1. Ag (Fm-3m), (111) cleavage with Ge replacing Ag atoms at the fracture plane, 3.42 Ge atoms/nm² (1 per 4 primitive surface cells), charge-neutral supercell, cleaved between atomic layers 2.37 Å apart: r2SCAN (remark: this method missed its lab check) change in the relaxed work of separation per Ge atom (its segregation energy from the crystal to the new surface, negative if it embrittles) -0.37 eV, relative change in the relaxed work of separation (from the pure crystal's) -10.9 %